We ran r2SCAN ΔSCF on r2SCAN+rVV10 geometries on a C atom (in C3MnO3; bonded to O and Mn; one of 3 alike) of the adsorbed product of the step O-H* + Mn(MeCp)(CO)3 → O-Mn(CO)3* + MeCpH on silanol-terminated SiO₂ (α-cristobalite, (101) face) with 4.9 single ≡Si–OH sites per nm² (coverage 0.61 per nm²) (remark: not checked against measurements; the product may have lower forms) and found that its initial-state part of the C 1s shift (relative to C bonded to O and Mn in gaseous Mn(MeCp)(CO)3) is 0.68 eV.
We ran r2SCAN on the S_O–Hᵢ complex in β-Ga₂O₃ (on the O site with 3 Ga neighbours at a mean 1.91 Å, net spin 1 μB at charge +2 and 0 μB at charge +1) (remark: one charge is never the lowest (negative U); the pair isn't bound at some charges; from an extrapolated curve; such barriers missed their lab check, and real ones can be far lower) and found that its Marcus capture barrier (electron capture at charge +2) is 1.45 eV.
When the point defect Coᵢ in Dy₂O₃ (Ia-3) is calculated with HSE06 (remark: a lower state may be missing; a further charge may be stable; this method missed its lab check), the highest stable charge is 3 e and the lowest stable charge is -1 e.
We ran PBEsol on r2SCAN geometries on vacancy-assisted osmium migration in Ti₂AlN (P6₃/mmc) (on Al's site, paired with a vacancy of Al) (remark: the same calculation in r2SCAN missed its lab check) and found that its activation energy of diffusion at a fixed vacancy concentration is 1.00 eV.
When N_O near the Al₂O₃/GaN(0001) interface (1.8 Å into the amorphous Al2O3 from interface 2, the N face, (000-1), of GaN against Al2O3, at a site bonded to 3 Al) is calculated with TASK (remark: one site in one model; shallow levels aren't counted; the defect moves or rebonds away from this site), the stable charge with the Fermi level at the VBM of GaN is 0.00 e and the stable charge with the Fermi level at the CBM of GaN is -1 e.
When the gas-phase ion-pair formation e⁻ + Pt(CO)2(NMe3) → Pt(CO)2⁻ + NMe3⁺ + e⁻ is calculated with ωB97M-V//ωB97X-D3(BJ) (remark: not checked against measurements), the thermochemical threshold energy at 0 K is 7.51 eV.
When the C_S–Ti_Mo complex in 2H-MoS₂ (2H polytype, at the measured lattice, charge 0, Cs symmetry, local vibrational mode: the 3rd highest of 3) is calculated with PBEsol (remark: may lie within the host's longitudinal optical band), the harmonic wavenumber is 502 cm-1.
When an isolated 1.88 nm thick (001) slab of IrSi (Pnma) (24 atomic layers, both faces Si-terminated and cut 0.89 Å above the next Ir layer, 300 K, current along [010]) is calculated with PBEsol + non-self-consistent spin-orbit coupling on rescaled r2SCAN geometries (remark: not checked against measurements), the ballistic conductance per width (Fermi level shifted by -0.2 eV) is 12.1 G₀/nm, the ballistic conductance per width (Fermi level shifted by -0.1 eV) is 14.4 G₀/nm, the ballistic conductance per width (Fermi level shifted by +0.1 eV) is 15.5 G₀/nm and the ballistic conductance per width (Fermi level shifted by +0.2 eV) is 15.6 G₀/nm.
We ran HSE06 ΔSCF on an N atom (bonded to 2 Si at 1.73 to 1.74 Å and 1 Ga at 1.88 Å; 0.0 Å from the defect's centre; 1.1 Å into the amorphous Si3N4 from the interface at the metal face (0001) of Al0.25Ga0.75N) at an N dangling bond (backed by two Si and one Ga) (charge -1; 1.1 Å into the amorphous Si3N4 from the interface at the metal face (0001) of Al0.25Ga0.75N) in a stack of Si3N4 on the polar faces of Al0.25Ga0.75N (remark: atoms' shifts narrowly missed their lab check; one small model of the interface; includes this model's interface dipole) and found that its core-level N 1s binding-energy shift (relative to the mean line inside the Al0.25Ga0.75N without the defect) is -1.54 eV.
When oxidation of Si(SiH₃)₂(OH)-H at its Si-H bond by H₂O₂ with added HCl in aqueous solution (cluster model of Si) (3 further explicit waters, etchant at 1 mol/L, its parts already together, multistep oxidation) is calculated with B3LYP-D4/C-PCM (remark: this method missed its lab check), the Gibbs energy rise at 25 °C (between the two points that set ωB97M-V's barrier) is 94.0 kJ/mol.
We ran HSE06 on Ce on Zr's site in HfZrO4 (P-1) (an ordered alloy) (remark: this charge state isn't settled) and found that its distance from the Ce atom to its nearest neighbour, O (charge +2) is 2.11 Å and its displacement of the Ce atom from the lattice site (charge +2) is 0.21 Å.
When the point defect Pd_Si in zircon-type HfSiO₄ (with the pure elements as reservoirs) is calculated with rev-vdW-DF2 with HSE06 band edges (remark: not converged with the cell's size; not checked against measurements), the formation energy with Fermi level in mid gap is 10.03 eV and the most stable charge with Fermi level in mid gap is -1 e.
When the point defect Mn_Zr in monoclinic ZrO₂ (charge +1, spin 2, about C1 symmetry, nucleus: Mn with 6 O at 1.83 to 2.05 Å, part of the defect and with the most spin) is calculated with r2SCAN on HSE06 geometries, the net spin on the atom (in its Voronoi cell) is 2.851 electrons.
We ran RPBE on r2SCAN geometries on V on Ru's site in amorphous Ru70Ta30 (mean over sites) (remark: not checked against measurements; a learned potential made the glass; sites were chosen for an easy hop of the host's atom) and found that its binding energy to a neighbouring Ru vacancy (positive if they attract) is 0.09 eV and its barrier to hop into a neighbouring Ru vacancy is 0.24 eV.
We ran HSE06 on r2SCAN geometries on an In atom (bonded to 4 O; 3.70 Å from the defect) at an O vacancy holding two H (charge 0; as two H on metals; the missing O was bonded to 2 In and 2 Zn; nearest metals Zn at 1.9 Å, In at 2.2 Å, In at 2.5 Å, Zn at 2.7 Å and Zn at 3.6 Å) in amorphous oxide of In and Zn in the atomic ratio 1:5 (remark: such values missed their lab check, which had only other elements; a learned potential made the glass) and found that its quadrupole coupling C_Q of ¹¹⁵In is -213 MHz.
When a single Co adatom on the Ta(110) surface whose outermost layer is one-quarter Mo is calculated with r2SCAN+rVV10 (remark: not checked against measurements; functionals disagree on its spin; the added element's arrangement is assumed), the hopping diffusion barrier in the easiest direction is 0.631 eV and the barrier for exchange with a surface atom is 1.294 eV.